Q: What does r2SCAN give for B substituting for Si (site 4 of 4) in Sn9Si7 (Cmm2) (7.14% B)?
A: The electronic DOS in a window of about ±0.4 eV centered on the Fermi energy is 0.107 states/eV per atom.

Task: estimate the AM05 result for V2CoNiSi8 (No. 12).
Answer: electronic DOS in a window of about ±0.4 eV centered on the Fermi energy 0.477 states/eV per atom

Task: estimate the PBE result for Cu substituting for Mn (3-fold site) in Mn2Mo3O8 (P63mc) (1 in 4) (remark: not the ground state; doubtful: this method may have relaxed the cell to another structure than the given one).
Answer: electronic DOS in a window of about ±0.4 eV centered on the Fermi energy 0.275 states/eV per atom, electron spin polarization in an energy window around EF 42.70 %, total spin moment ms of the cell 14 μ_B and largest local spin magnetic moment μ_spin 4.270 μ_B

Q: What does WC give for NbMoCo2Si2 (No. 31) (remark: doubtful: the average over energy may be far from the value at the Fermi level itself, and can even change the other way)?
A: The electronic DOS in a window of about ±0.4 eV centered on the Fermi energy is 0.653 states/eV per atom.

Task: estimate the PBEsol result for a neutral Ga antisite on the Ag site in AgGaSn2O6 (No. 146) (periodic cell with 40 atoms) (remark: doubtful: the average over energy may be far from the value at the Fermi level itself, and can even change the other way).
Answer: electronic DOS in a window of about ±0.4 eV centered on the Fermi energy 0.066 states/eV per atom

Task: estimate the PBE result for Ta substituting for W in WReO6 (No. 123) (1 out of 4) (remark: doubtful).
Answer: electronic DOS in a window of about ±0.4 eV centered on the Fermi energy 0.153 states/eV per atom

Q: What does revTPSS give for Co2PtPd (Cmmm)?
A: The electronic DOS in a window of about ±0.4 eV centered on the Fermi energy is 1.076 states/eV per atom, the electron spin polarization in an energy window around EF is -66.44 % and the largest local spin magnetic moment μ_spin is 1.976 μ_B.

Task: estimate the r²SCAN+rVV10 result for a neutral Ir antisite on the vanadium site in VIr3 (No. 221) (periodic cell with 32 atoms).
Answer: electronic DOS in a window of about ±0.4 eV centered on the Fermi energy 0.664 states/eV per atom